Relaxed structures from a DFT study of N on O's site at the threading mixed (a+c) dislocation in ZnO (P63mc)

They can include metastable forms and reference structures, such as a clean host or a free molecule. Learned potentials proposed many of the starting structures, and made any amorphous part.

The defect in the dipole's cell (NO335Zn336), relaxed in r2SCAN:
672
Lattice="19.4025 -19.5811 2.2742 19.1206 19.5811 -3.3933 0 0 10.4225" pbc="T T T"
O 21.897 9.3 -1.96
O 17.102 12.099 -2.011
O 23.551 12.131 -1.993
O 15.609 14.983 -1.965
O 20.345 12.106 -1.932
Zn 28.351 7.506 -1.769
O 18.89 14.917 -1.831
O 22.128 14.933 -1.825
Zn 13.821 10.257 -1.649
Zn 26.724 10.264 -1.614
O 17.618 17.724 -1.619
O 20.85 17.721 -1.615
Zn 15.414 7.337 -1.51
Zn 15.467 13.062 -1.458
Zn 26.891 4.743 -1.357
Zn 25.155 7.491 -1.422
Zn 17.023 10.203 -1.424
Zn 23.512 10.266 -1.389
Zn 25.177 13.068 -1.408
Zn 18.694 7.412 -1.308
Zn 21.951 7.457 -1.276
Zn 20.277 10.229 -1.33
Zn 18.713 13.016 -1.304
Zn 21.956 13.045 -1.287
Zn 17.252 15.817 -1.188
Zn 20.522 4.662 -1.096
Zn 23.744 4.681 -1.132
Zn 20.511 15.827 -1.135
Zn 35.727 0.901 -1.015
Zn 28.93 2.064 -1.01
Zn 32.518 1.296 -0.909
Zn 25.791 1.906 -0.88
Zn 19.245 18.617 -0.909
Zn 19.372 1.899 -0.813
Zn 22.58 1.9 -0.811
O 32.936 4.835 -0.689
Zn 21.362 -0.891 -0.473
Zn 24.599 -0.885 -0.486
O 8.447 1.937 -0.521
O 11.653 1.879 -0.535
Zn 34.602 3.776 -0.456
Zn 27.902 -0.86 -0.382
N 29.776 -1.645 -0.281
O 7.212 4.699 -0.29
Zn 13.014 0.556 -0.22
O 31.734 -4.479 -0.073
Zn 26.623 -3.659 -0.11
O 10.547 4.614 -0.126
O 9.025 7.464 -0.077
Zn 3.636 0.918 0.019
Zn 6.84 0.932 0.005
Zn 10.025 0.876 -0.005
O 29.843 4.818 0.025
O 10.693 10.296 0.077
Zn 28.399 -6.433 0.183
Zn 17.04 -3.741 0.152
Zn 29.968 -3.582 0.182
Zn 5.576 3.73 0.239
O 12.305 7.369 0.175
O 28.246 7.561 0.197
Zn 8.828 3.708 0.305
O 13.87 10.281 0.347
Zn 31.582 4.17 0.412
O 13.957 4.392 0.354
Zn 7.357 6.531 0.437
O 26.651 10.313 0.354
Zn 31.634 -6.394 0.509
Zn 12.124 3.564 0.515
O 15.472 7.346 0.489
O 25.11 7.498 0.546
O 15.504 13.101 0.532
O 12.349 -4.719 0.638
O 33.755 -1.743 0.632
O 26.841 4.725 0.61
Zn 10.592 6.455 0.608
Zn 29.922 6.689 0.618
O 17.054 10.224 0.565
O 20.276 10.246 0.65
O 23.475 10.293 0.584
O 25.114 13.126 0.565
Zn 15.584 -6.568 0.686
O 18.718 7.401 0.678
O 21.945 7.45 0.7
O 18.717 13.057 0.679
O 21.926 13.089 0.69
O 10.743 -7.48 0.799
O 17.253 4.54 0.78
O 23.741 4.653 0.842
Zn 12.233 9.257 0.808
Zn 28.324 9.414 0.816
O 17.258 15.882 0.8
O 20.485 15.886 0.848
Zn 33.346 -3.681 0.877
O 20.536 4.621 0.889
Zn 13.826 6.311 0.942
Zn 14.051 -3.911 1.041
O 30.395 -0.966 0.964
O 35.718 0.985 0.97
O 28.993 1.982 0.966
Zn 13.816 12.163 0.982
O 32.473 1.238 1.058
O 25.808 1.866 1.106
Zn 26.764 6.618 1.089
Zn 15.406 9.246 1.079
Zn 25.115 9.366 1.13
O 19.212 18.687 1.07
O 7.587 -7.459 1.184
Zn 12.424 -6.581 1.219
O 9.294 -4.682 1.207
O 16.173 1.71 1.186
O 19.388 1.827 1.173
O 22.601 1.849 1.173
Zn 28.47 3.861 1.152
Zn 17.072 12.094 1.209
Zn 23.557 12.141 1.246
Zn 17.078 6.461 1.258
Zn 23.573 6.548 1.329
Zn 18.656 9.292 1.252
Zn 21.904 9.331 1.274
Zn 20.331 12.105 1.299
Zn 15.572 14.935 1.256
Zn 10.815 -9.33 1.399
Zn 35.432 -0.94 1.362
Zn 32.287 -0.737 1.436
Zn 15.583 3.616 1.359
Zn 20.344 6.523 1.38
Zn 18.87 14.889 1.394
Zn 22.112 14.914 1.408
O 6.193 -4.629 1.465
O 11.327 -1.945 1.514
O 21.354 -0.96 1.511
O 24.546 -0.95 1.491
Zn 25.357 3.75 1.488
O 34.498 3.843 1.498
O 14.925 -1.383 1.553
O 18.132 -1.023 1.564
O 27.689 -0.908 1.626
Zn 18.902 3.721 1.561
Zn 22.159 3.737 1.593
Zn 17.605 17.67 1.586
Zn 20.829 17.683 1.61
Zn 9.247 -6.566 1.7
O 4.948 -1.828 1.744
O 8.157 -1.819 1.652
O 12.97 0.584 1.736
Zn 10.945 -3.834 1.761
O 23.371 -3.747 1.814
Zn 27.458 1.032 1.823
Zn 30.732 1.794 1.824
Zn 34.186 1.92 1.764
O 20.15 -3.755 1.875
O 26.634 -3.753 1.879
Zn 17.83 0.904 1.932
Zn 21.005 0.948 1.91
Zn 24.222 0.96 1.887
O 20.125 -14.89 2.026
O 23.344 -14.886 1.952
O 21.913 -6.542 2.047
O 25.154 -6.536 2.032
O 3.653 0.962 2
O 6.865 0.985 1.984
O 10.042 0.953 1.967
O 21.896 -12.114 2.112
O 25.141 -12.103 2.085
O 23.57 -9.325 2.109
O 16.976 -3.879 2.112
Zn 7.817 -3.708 2.084
Zn 14.854 0.629 2.106
O 16.979 -14.817 2.232
O 20.346 -9.337 2.213
O 26.83 -9.315 2.156
O 18.705 -6.582 2.233
O 28.42 -6.513 2.172
Zn 4.62 -3.716 2.224
O 29.953 -3.713 2.208
Zn 26.11 -1.861 2.249
Zn 22.959 -1.849 2.236
O 31.377 3.732 2.244
O 5.596 3.778 2.224
Zn 19.828 -18.694 2.328
O 18.694 -12.085 2.282
Zn 19.773 -1.855 2.285
Zn 13.048 -1.455 2.338
Zn 9.82 -0.972 2.341
O 8.868 3.777 2.295
Zn 16.59 -1.969 2.375
Zn 29.268 -1.843 2.354
Zn 6.574 -0.919 2.422
O 7.377 6.573 2.42
Zn 21.756 -15.882 2.536
O 17.127 -9.313 2.484
O 31.684 -6.375 2.51
Zn 21.776 -4.643 2.545
Zn 24.988 -4.638 2.538
Zn 3.344 -0.936 2.467
O 12.205 3.669 2.519
O 15.506 -12.044 2.616
Zn 33.092 4.669 2.585
O 10.632 6.496 2.596
O 29.854 6.57 2.583
Zn 18.576 -15.904 2.654
Zn 23.529 -13.063 2.677
Zn 25.195 -10.246 2.743
Zn 23.54 -7.446 2.693
Zn 26.769 -7.432 2.741
O 15.495 -6.537 2.65
Zn 18.641 -4.685 2.716
Zn 28.25 -4.618 2.678
Zn 11.728 1.736 2.684
Zn 2.05 1.85 2.721
Zn 5.266 1.881 2.697
Zn 8.482 1.871 2.711
Zn 20.322 -13.078 2.77
Zn 21.982 -10.268 2.777
Zn 20.357 -7.467 2.803
O 12.271 9.27 2.805
O 28.258 9.343 2.782
Zn 28.434 -10.246 2.851
O 13.922 -9.292 2.904
O 13.85 -3.662 2.897
O 33.402 -3.603 2.881
Zn 7.227 4.668 2.935
O 13.878 6.313 2.945
Zn 17.16 -13.031 3.022
Zn 18.787 -10.25 2.965
Zn 30.03 -7.389 2.951
O 13.859 12.174 2.984
O 12.309 -12.027 3.108
Zn 17.174 -7.451 3.093
Zn 31.618 -4.465 3.094
O 28.366 3.73 3.126
Zn 10.529 4.571 3.086
O 26.699 6.536 3.058
Zn 9 7.457 3.142
O 15.443 9.234 3.075
O 25.078 9.326 3.1
O 12.332 -6.496 3.187
Zn 15.509 -4.648 3.199
O 17.112 6.424 3.248
O 18.674 9.275 3.237
O 17.098 12.103 3.201
O 23.55 12.134 3.218
Zn 15.606 -10.212 3.313
O 35.419 -0.856 3.341
Zn 30.027 4.76 3.273
O 23.537 6.491 3.304
O 21.895 9.304 3.25
Zn 10.649 10.301 3.291
O 20.343 12.106 3.279
O 15.595 14.989 3.257
O 10.728 -9.265 3.367
O 32.294 -0.659 3.426
O 15.647 3.539 3.365
O 20.341 6.478 3.36
Zn 12.239 7.359 3.385
Zn 28.352 7.515 3.447
O 18.89 14.915 3.381
O 22.128 14.932 3.387
Zn 14.014 -12.921 3.468
O 25.287 3.673 3.465
Zn 13.841 4.391 3.535
Zn 14.007 -7.448 3.554
O 18.91 3.654 3.551
O 22.127 3.665 3.575
Zn 13.817 10.263 3.564
Zn 26.723 10.268 3.598
O 17.651 17.722 3.573
O 20.862 17.718 3.592
O 9.159 -6.492 3.668
O 10.803 -3.698 3.725
O 30.575 1.341 3.733
O 34.199 2.072 3.738
Zn 15.411 7.34 3.702
Zn 12.408 -10.184 3.767
Zn 33.769 -1.856 3.794
O 27.341 0.971 3.811
Zn 25.15 7.499 3.79
Zn 17.02 10.206 3.788
Zn 23.509 10.269 3.823
Zn 15.464 13.067 3.754
Zn 25.176 13.07 3.804
Zn 12.513 -4.662 3.887
O 17.788 0.831 3.909
O 20.956 0.867 3.891
O 24.146 0.871 3.872
Zn 26.879 4.76 3.852
Zn 18.691 7.415 3.904
Zn 21.946 7.463 3.936
Zn 20.275 10.23 3.882
Zn 18.711 13.016 3.908
Zn 21.954 13.046 3.924
Zn 10.838 -7.43 4.046
Zn 17.211 4.597 3.99
Zn 17.252 15.822 4.015
O 7.727 -3.628 4.056
O 14.775 0.576 4.066
Zn 32.528 1.245 4.149
Zn 20.513 4.666 4.116
Zn 23.729 4.696 4.08
Zn 20.511 15.828 4.076
O 4.563 -3.651 4.2
O 22.916 -1.92 4.217
O 26.09 -1.928 4.232
Zn 35.726 0.893 4.208
Zn 28.866 2.142 4.2
O 19.831 -18.64 4.31
O 19.722 -1.932 4.263
O 12.962 -1.323 4.302
O 9.729 -0.88 4.328
Zn 25.721 1.953 4.348
Zn 19.265 18.619 4.302
Zn 7.625 -7.438 4.43
O 16.592 -2.097 4.351
O 29.277 -1.861 4.355
O 3.293 -0.87 4.447
O 6.502 -0.843 4.403
Zn 16.154 1.85 4.396
Zn 19.358 1.903 4.399
Zn 22.552 1.907 4.399
O 21.757 -15.835 4.516
Zn 9.325 -4.707 4.455
O 21.718 -4.69 4.52
O 24.964 -4.672 4.521
Zn 30.625 -0.5 4.508
O 32.928 4.797 4.523
O 18.547 -15.846 4.63
O 20.292 -13.043 4.745
O 23.526 -13.025 4.656
O 25.197 -10.225 4.724
O 23.516 -7.454 4.671
O 26.783 -7.43 4.729
O 18.544 -4.75 4.683
Zn 6.187 -4.645 4.706
O 28.26 -4.628 4.681
Zn 21.322 -0.886 4.744
Zn 24.499 -0.878 4.747
Zn 27.592 -0.769 4.659
O 2.006 1.91 4.699
O 5.223 1.939 4.676
O 8.445 1.939 4.691
O 11.651 1.882 4.677
O 21.953 -10.251 4.752
O 28.463 -10.222 4.84
O 20.294 -7.485 4.773
Zn 11.246 -2.068 4.756
Zn 14.893 -1.3 4.785
Zn 18.11 -0.91 4.789
Zn 34.585 3.724 4.762
O 18.724 -10.25 4.934
Zn 8.119 -1.869 4.882
O 7.211 4.703 4.922
O 17.088 -13.013 4.988
O 30.076 -7.372 4.954
Zn 23.335 -3.684 5.037
Zn 4.92 -1.863 4.973
Zn 13.01 0.558 4.992
Zn 18.247 -17.75 5.07
O 17.076 -7.498 5.06
O 31.696 -4.436 5.135
Zn 20.144 -3.676 5.108
Zn 26.563 -3.663 5.104
O 10.546 4.618 5.086
O 9.025 7.472 5.134
Zn 23.38 -14.92 5.186
O 15.35 -4.76 5.154
Zn 29.88 -3.694 5.247
Zn 3.634 0.918 5.229
Zn 6.838 0.934 5.216
Zn 10.023 0.878 5.206
O 29.867 4.796 5.236
Zn 20.181 -14.936 5.264
Zn 25.146 -12.109 5.317
O 15.511 -10.256 5.277
Zn 23.575 -9.305 5.345
Zn 21.915 -6.494 5.284
Zn 25.13 -6.493 5.265
O 10.692 10.315 5.287
O 13.89 -13.031 5.428
Zn 21.928 -12.124 5.351
Zn 26.808 -9.299 5.387
Zn 28.366 -6.478 5.414
Zn 17.036 -3.741 5.363
O 12.303 7.377 5.387
O 28.26 7.549 5.412
Zn 17.056 -14.908 5.479
Zn 18.753 -12.115 5.528
Zn 20.378 -9.32 5.456
O 13.899 -7.503 5.518
Zn 18.739 -6.532 5.479
Zn 5.575 3.731 5.45
Zn 8.827 3.71 5.516
Zn 31.589 4.063 5.618
O 13.957 4.395 5.566
Zn 7.358 6.534 5.649
O 13.862 10.3 5.559
O 26.655 10.307 5.566
O 12.32 -10.247 5.732
Zn 17.189 -9.332 5.731
Zn 31.627 -6.375 5.715
Zn 12.123 3.567 5.726
O 15.47 7.353 5.701
O 15.497 13.11 5.744
O 12.348 -4.718 5.849
O 33.848 -1.734 5.793
O 26.848 4.723 5.821
Zn 10.591 6.459 5.82
Zn 29.936 6.664 5.833
O 25.113 7.496 5.758
O 17.051 10.228 5.776
O 23.476 10.291 5.796
O 25.115 13.123 5.777
Zn 15.584 -12.113 5.867
Zn 15.583 -6.568 5.898
O 18.717 7.402 5.89
O 21.945 7.449 5.912
O 20.275 10.244 5.862
O 18.714 13.053 5.89
O 21.925 13.086 5.901
O 10.743 -7.478 6.01
O 17.252 4.542 5.992
Zn 12.23 9.266 6.02
Zn 28.328 9.405 6.026
O 17.262 15.881 6.005
Zn 33.342 -3.643 6.087
O 32.566 1.427 6.121
O 20.536 4.621 6.101
O 23.743 4.653 6.055
O 20.486 15.885 6.059
Zn 14.01 -9.339 6.151
O 35.724 1.002 6.197
O 28.975 2.002 6.16
Zn 13.824 6.315 6.153
Zn 13.798 12.187 6.189
Zn 14.05 -3.91 6.254
O 25.801 1.872 6.329
Zn 26.768 6.617 6.3
Zn 15.399 9.255 6.289
Zn 25.116 9.365 6.342
O 19.235 18.686 6.282
Zn 12.425 -12.085 6.353
O 7.587 -7.456 6.395
Zn 12.424 -6.58 6.43
O 9.293 -4.681 6.419
O 16.174 1.711 6.397
O 19.387 1.827 6.386
O 22.598 1.848 6.383
Zn 28.481 3.876 6.386
Zn 17.064 12.098 6.421
O 30.663 -0.514 6.532
Zn 17.075 6.464 6.469
Zn 23.574 6.548 6.543
Zn 18.653 9.294 6.464
Zn 21.903 9.33 6.486
Zn 20.33 12.104 6.51
Zn 23.558 12.139 6.457
Zn 15.568 14.945 6.457
Zn 10.817 -9.328 6.611
O 27.648 -0.853 6.647
Zn 35.507 -0.933 6.593
Zn 32.618 -0.534 6.631
Zn 15.583 3.618 6.571
Zn 20.343 6.523 6.592
Zn 18.871 14.884 6.603
Zn 22.113 14.911 6.619
O 6.193 -4.628 6.677
O 11.327 -1.945 6.726
O 21.357 -0.96 6.728
O 24.561 -0.944 6.727
Zn 25.361 3.76 6.713
O 34.521 3.882 6.718
O 14.925 -1.385 6.764
O 18.132 -1.024 6.777
Zn 18.901 3.722 6.774
Zn 22.16 3.738 6.806
Zn 17.652 17.652 6.818
Zn 20.845 17.678 6.824
Zn 9.247 -6.565 6.912
O 8.158 -1.819 6.863
O 12.97 0.583 6.948
O 18.203 -17.674 7.049
Zn 10.945 -3.834 6.973
O 23.369 -3.743 7.022
O 4.952 -1.828 6.954
Zn 29.27 -1.77 6.951
Zn 30.756 1.713 6.958
Zn 34.213 1.973 7.031
O 20.149 -3.756 7.087
O 26.637 -3.701 7.096
Zn 17.83 0.904 7.145
Zn 21.005 0.949 7.127
Zn 24.218 0.969 7.109
Zn 27.468 1.074 7.064
O 20.119 -14.892 7.237
O 23.342 -14.883 7.164
O 25.16 -6.52 7.247
O 3.657 0.963 7.21
O 6.866 0.985 7.195
O 10.043 0.953 7.178
O 21.894 -12.114 7.324
O 25.142 -12.096 7.299
O 23.572 -9.319 7.323
O 21.913 -6.542 7.26
O 16.975 -3.881 7.324
Zn 7.817 -3.708 7.295
O 29.905 -3.545 7.323
Zn 14.854 0.629 7.316
O 16.954 -14.842 7.444
O 20.342 -9.341 7.425
O 26.834 -9.296 7.372
O 18.703 -6.586 7.445
O 28.426 -6.458 7.401
Zn 4.62 -3.715 7.434
O 5.599 3.78 7.434
Zn 19.826 -18.695 7.537
O 18.684 -12.096 7.494
Zn 19.773 -1.855 7.498
Zn 22.967 -1.846 7.452
Zn 26.157 -1.806 7.509
O 31.384 3.729 7.467
O 8.869 3.778 7.506
Zn 16.589 -1.97 7.587
Zn 13.048 -1.454 7.551
Zn 9.82 -0.972 7.552
Zn 6.576 -0.918 7.633
O 7.378 6.575 7.631
Zn 21.753 -15.88 7.747
O 17.122 -9.321 7.696
O 31.666 -6.315 7.716
Zn 24.997 -4.616 7.741
Zn 3.351 -0.935 7.678
O 12.206 3.669 7.73
O 15.493 -12.06 7.829
Zn 21.778 -4.642 7.756
Zn 33.075 4.681 7.786
O 10.632 6.496 7.807
O 29.851 6.551 7.799
Zn 18.568 -15.907 7.862
Zn 23.529 -13.059 7.889
Zn 23.545 -7.438 7.904
O 15.494 -6.541 7.862
Zn 18.64 -4.688 7.926
Zn 28.27 -4.55 7.902
Zn 11.728 1.736 7.895
Zn 2.057 1.853 7.933
Zn 5.268 1.882 7.908
Zn 8.482 1.871 7.922
Zn 20.319 -13.079 7.981
Zn 21.983 -10.266 7.989
Zn 25.2 -10.238 7.956
Zn 20.357 -7.47 8.014
Zn 26.78 -7.409 7.957
O 12.272 9.267 8.015
O 28.258 9.336 7.992
Zn 28.437 -10.237 8.062
O 13.921 -9.298 8.116
O 13.851 -3.664 8.111
O 33.396 -3.564 8.092
Zn 7.228 4.671 8.146
Zn 17.148 -13.051 8.228
Zn 18.782 -10.258 8.175
Zn 30.03 -7.371 8.162
O 13.88 6.312 8.156
O 13.87 12.162 8.188
O 12.312 -12.037 8.318
Zn 17.171 -7.459 8.304
Zn 31.609 -4.415 8.33
Zn 10.529 4.571 8.297
O 26.701 6.52 8.27
O 15.447 9.23 8.284
O 25.08 9.319 8.311
O 12.333 -6.499 8.399
Zn 15.508 -4.652 8.411
O 28.368 3.684 8.361
Zn 9 7.46 8.353
O 18.676 9.272 8.448
Zn 15.6 -10.227 8.523
Zn 30.026 4.728 8.48
O 17.115 6.421 8.459
O 23.542 6.48 8.517
Zn 10.65 10.3 8.504
O 10.731 -9.27 8.579
O 35.492 -0.865 8.567
O 32.623 -0.477 8.586
O 15.65 3.538 8.577
O 20.345 6.474 8.572
Zn 12.24 7.357 8.595
Zn 14.003 -12.959 8.678
O 25.303 3.645 8.687
Zn 13.843 4.39 8.746
Zn 14.007 -7.454 8.766
Zn 30.721 -0.635 8.833
O 18.916 3.651 8.763
O 22.136 3.658 8.787
O 9.16 -6.494 8.88
O 10.804 -3.7 8.937
O 30.647 1.357 8.891
Zn 12.409 -10.195 8.979
O 27.41 0.875 9.049
O 34.193 2.107 9.008
Zn 12.512 -4.665 9.098
Zn 33.849 -1.865 9.062
O 17.797 0.83 9.122
O 20.976 0.867 9.107
O 24.179 0.867 9.089
Zn 17.216 4.594 9.201
Zn 10.838 -7.435 9.257
O 7.728 -3.629 9.267
O 14.779 0.575 9.276
O 4.564 -3.653 9.412
O 22.979 -1.907 9.432
O 19.838 -18.637 9.52
O 19.746 -1.926 9.476
O 26.278 -1.865 9.485
O 12.967 -1.325 9.515
O 9.732 -0.881 9.539
Zn 7.627 -7.442 9.641
O 16.602 -2.095 9.563
O 6.506 -0.844 9.614
Zn 16.161 1.847 9.607
O 21.763 -15.832 9.726
Zn 9.326 -4.709 9.666
O 21.736 -4.678 9.732
O 25.003 -4.639 9.727
O 3.302 -0.87 9.658
O 18.558 -15.835 9.838
O 23.532 -13.02 9.866
O 25.206 -10.213 9.935
O 23.531 -7.438 9.881
O 26.805 -7.401 9.942
O 18.552 -4.745 9.893
Zn 6.189 -4.647 9.917
O 28.355 -4.564 9.895
O 2.009 1.91 9.911
O 5.225 1.937 9.888
O 20.299 -13.036 9.956
O 21.961 -10.243 9.962
O 28.464 -10.22 10.05
O 20.302 -7.476 9.983
Zn 11.249 -2.069 9.966
Zn 14.901 -1.299 9.996
Zn 18.126 -0.913 9.999
O 18.731 -10.24 10.143
Zn 8.123 -1.871 10.093
O 17.098 -12.994 10.193
O 30.085 -7.38 10.159
Zn 4.927 -1.865 10.185
Zn 18.263 -17.737 10.281
O 17.08 -7.493 10.271
Zn 20.154 -3.674 10.32
Zn 23.357 -3.678 10.253
Zn 23.384 -14.915 10.396
O 15.354 -4.758 10.366
Zn 20.191 -14.929 10.476
Zn 25.151 -12.099 10.527
O 15.514 -10.248 10.488
Zn 21.923 -6.486 10.494
Zn 25.145 -6.471 10.473
O 13.894 -13.017 10.64
Zn 21.934 -12.116 10.561
Zn 23.583 -9.292 10.554
Zn 26.818 -9.278 10.594
Zn 17.077 -14.884 10.69
Zn 18.761 -12.104 10.737
Zn 20.384 -9.313 10.666
O 13.899 -7.503 10.73
Zn 18.744 -6.528 10.689
O 12.318 -10.25 10.944
Zn 17.192 -9.328 10.94
Zn 15.588 -12.107 11.074
Zn 14.008 -9.341 11.361
Zn 12.417 -12.091 11.563
O 18.209 -17.666 12.258
